Calculated properties

* zinc-blende cadmium(II) telluride: r2SCAN+rVV10 total magnetic moment per atom 0.00 μB/atom
* LiTl2InCl6 (I4/m, #87): r2SCAN+rVV10 total magnetic moment per atom 0.00 μB/atom
* Pd2Ga3 (P-3m1, #164): r²SCAN total magnetic moment per atom 0.00 μB/atom
* Ag2WTe4 (I-42m, #121): r2SCAN+rVV10 total magnetic moment per atom 0.00 μB/atom
* CrB-type vanadium monoboride (Cmcm, #63): r2SCAN+rVV10 total magnetic moment per atom 0.00 μB/atom
* AcTe (Pm-3m, #221): PBE total magnetic moment per atom 0.15 μB/atom
* ThHfAsTe2 (Cmcm, #63): r²SCAN total magnetic moment per atom 0.00 μB/atom
* WRh2 (Cmcm, #63): r²SCAN total magnetic moment per atom 0.00 μB/atom
* CrVO5 (C2): r2SCAN+U total magnetic moment per atom 0.14 μB/atom
* Y3Ni2Si3 (Cmcm, #63): r²SCAN total magnetic moment per atom 0.00 μB/atom
* CsAs4O6I (P6/mmm, #191): HSE06+D3 total magnetic moment per atom 0.00 μB/atom
* cubic Laves phase SrIr2: PBE total magnetic moment per atom 0.00 μB/atom
* Rb2Zn5O6 (P-4m2, #115): r2SCAN+rVV10 total magnetic moment per atom 0.00 μB/atom
* BeAl3As3I2 (C222_1, #20): HSE06+D3 total magnetic moment per atom 0.00 μB/atom
* AlRh7V8O32 (C2/m): r²SCAN total magnetic moment per atom 0.00 μB/atom
* FeAsP3 (P2_1, #4): r2SCAN+rVV10 total magnetic moment per atom 0.00 μB/atom